DFT results

When the monoclinic β polymorph of Ga2O3 (C2/m) with Ga-site Al doping (site fraction 8.33%, dopant density 3.2×10²¹/cm³) (periodic array of neutral dopants, site beside 6 O, at the undoped r2SCAN lattice, site symmetry m) is calculated with r2SCAN meta-GGA (remark: not checked against measurements; another form is close in energy, and other methods may prefer it), the lattice strain along a if the cell were freed is -0.402 %, the lattice strain along b if the cell were freed is -0.445 %, the lattice strain normal to a and b if the cell were freed is -0.297 %, the Δa/a per unit doping concentration is -1.20 Å3 and the calculated bandgap shift caused solely by the dopants' lattice strain is 0.090 eV.